Simulation summary

Ba-In-Bi compound Ba₃In₂Bi₄ (C2/m, #12) | PET-OMAD-S (machine-learned potential) | G_H 10.80 GPa | Young's modulus (Voigt–Reuss–Hill average) 28.25 GPa | Poisson's ratio (Voigt–Reuss–Hill average) 0.307 | speed of sound (longitudinal, polycrystalline) 2.305 km/s | polycrystalline shear wave velocity 1.216 km/s | elastic Debye temperature θ_D 121.1 K
BaSrTl₂I₆ (barium strontium thallium iodide) (R3, #146) | DFT (PBEsol) | G_H 2.85 GPa | Young's modulus (Voigt–Reuss–Hill average) 8.05 GPa | elastic stiffness c11 20.86 GPa | elastic stiffness c12 15.98 GPa | elastic stiffness c13 13.14 GPa | elastic stiffness c33 14.81 GPa
Fe-Pd-Pt compound Fe₁₂Pd₃Pt (Im-3m, #229) | MACE-MPA-0 (machine-learned potential) | G_H 41.26 GPa | Young's modulus (Voigt–Reuss–Hill average) 113.2 GPa | highest Gamma-point phonon wavenumber of the calculated cell 198.3 1/cm | ΔE_mix vs. Pm-3m Fe₃Pt and Pm-3m Fe₃Pd 1.206 meV atom⁻¹ | Poisson's ratio (Voigt–Reuss–Hill average) 0.371
LiAgScAlSe₄ (I-4, #82) | vdW-DF-cx | G_H 8.93 GPa | Young's modulus (Voigt–Reuss–Hill average) 25.03 GPa | elastic stiffness c11 50.44 GPa | elastic stiffness c12 40.70 GPa | elastic stiffness c13 37.54 GPa | elastic stiffness c33 47.21 GPa
BaCaAs₂ (barium calcium arsenide) (P-6m2, #187) | r2SCAN meta-GGA | G_H 25.62 GPa | Young's modulus (Voigt–Reuss–Hill average) 63.97 GPa | elastic stiffness c11 75.89 GPa | elastic stiffness c12 32.01 GPa | elastic stiffness c13 21.12 GPa | elastic stiffness c33 80.92 GPa
RbMgIrCl₆ (rubidium magnesium iridium chloride) (P312, #149) | SevenNet-l3i5 (machine-learned potential) | G_H 8.98 GPa | Young's modulus (Voigt–Reuss–Hill average) 23.80 GPa | elastic stiffness c11 43.12 GPa | elastic stiffness c12 18.54 GPa | elastic stiffness c13 14.88 GPa | elastic stiffness c33 27.53 GPa
Ba₃NF₃ (P2₁/m, #11) | PET-MAD-S 1.6 (machine-learned potential) | G_H 22.81 GPa | Young's modulus (Voigt–Reuss–Hill average) 58.67 GPa | Poisson's ratio (Voigt–Reuss–Hill average) 0.286 | speed of sound (longitudinal, polycrystalline) 3.906 km/s | polycrystalline shear wave velocity 2.139 km/s | elastic Debye temperature θ_D 249.8 K
Zr-Au-Al compound ZrAu₂Al (P6₃/mmc, #194) | PET-OMat-S (machine-learned potential) | G_H 43.86 GPa | Young's modulus (Voigt–Reuss–Hill average) 118.5 GPa | elastic stiffness c11 183.8 GPa | elastic stiffness c12 112.9 GPa | elastic stiffness c13 98.74 GPa | elastic stiffness c33 205.7 GPa